Computed values

compound & space group & case & method & result & observed \\
\hline
W & - & - & CHGNet 0.3.0 (machine-learned potential) & Voigt–Reuss–Hill shear modulus 53.55 GPa; Hill Young's modulus E$_H$ 150.5 GPa; elastic tensor component C$_{11}$ 321.0 GPa; elastic tensor component C$_{12}$ 235.5 GPa; elastic tensor component C$_{44}$ 62.25 GPa; Poisson's ratio (Hill) 0.405 & shear modulus = 160.6 GPa (293 K), Young's modulus = 415 GPa (293 K), C11 = 501 GPa (bcc, single crystal, 298 K), C12 = 198 GPa (bcc, single crystal, 298 K), C44 = 161 GPa (bcc, single crystal, 298 K), Poisson's ratio = 0.28 (bulk) \\
Cd2SeTe & P-4m2 & - & PET-OMat-S (machine-learned potential) & formation energy per atom -0.53 eV atom⁻¹ & - \\
ZrFe$_4$Al$_8$ & I4/mmm & alternating spin-up and spin-down (101) planes & PBEsol & largest local magnetic moment (spin contribution) 0.000 μ_B; total energy with respect to the ferromagnetically initialised solution 165.5 meV per Fe atom & - \\
SbSeI & Pnma & -1.2% equibiaxial strain in (100) & PBE+D3(BJ) & largest Sb–ligand distance in the first coordination shell 3.143 Å; strain along the (100) plane normal 0.841 % & - \\
Pb3Hf2SnO9 & P3m1 & - & MACE-MPA-0 (machine-learned potential) & formation energy per atom -2.34 eV atom⁻¹ & - \\
Ge$_2$Sc$_2$Te$_5$ & P$\bar{3}$m1 & +1.5% [0001] uniaxial strain, lateral dimensions fixed & rev-vdW-DF2 & mean distance to the closest neighbouring atom 2.922 Å; minimum first-shell distance around Te 2.846 Å; largest Te–ligand distance in the first coordination shell 3.075 Å & - \\
alpha-quartz SiO2 & P3221 & -3.6% uniaxial strain along [0001] & PBE & average transverse strain 0.469 % & - \\
BiGaN$_2$ & R$\bar{3}$m & - & PET-MAD-S 1.6 (machine-learned potential) & lowest optical phonon frequency at Γ (imaginary shown as negative) -150.5 cm⁻¹ & - \\
B1 ScN & - & +1.5% strain applied along the [001] axis & PBEsol & calculated density 4.338 g/cm³; mean distance to the closest neighbouring atom 2.230 Å; minimum first-shell distance around Sc 2.230 Å; largest Sc–ligand distance in the first coordination shell 2.270 Å; average transverse strain -0.290 % & unstrained ScN (B1, Fm-3m): density = 4.21 g/cm³ \\
ordered AlSb$_{0.5}$As$_{0.5}$ & P$\bar{4}$m2 & P222-ordered & PET-OMAD-S+D3(BJ) (machine-learned potential) & volume 25.1 Å^3/atom & - \\
GeSiO4 & C2 & -1.2% biaxial strain in the (001) plane & PBE & electron effective mass 0.59 m₀ & - \\
BaHI & P4/nmm & sheared by +1.12% between the [100] and [001] axes & PBE & calculated direct gap E$_g$,dir 3.268 eV & - \\
Ni & Fm-3m & - & PBE & a-axis lattice constant 3.520 Å; calculated density 8.940 g/cm³; mean distance to the closest neighbouring atom 2.489 Å & a = 3.52 Å, density = 8.85 g/cm³ (fcc) \\
CsCl-type MgAu & - & - & PW91 & direction-averaged ρλ 8.823 10⁻¹⁶ Ω m²; Poisson's ratio (Hill) 0.316 & - \\
ordered Cd$_{0.1}$Zn$_{0.9}$ & Amm2 & at 5 GPa & PBEsol & DOS within ~0.2 eV of E$_F$ 0.197 states/eV per atom & - \\
Zr$_5$Sn$_3$O & P6$_3$/mcm & - & r2SCAN & a-axis lattice constant 8.446 Å; cell length c 5.761 Å; calculated density 7.728 g/cm³; mean distance to the closest neighbouring atom 2.699 Å; minimum first-shell distance around Sn 2.950 Å; largest Sn–ligand distance in the first coordination shell 3.691 Å & - \\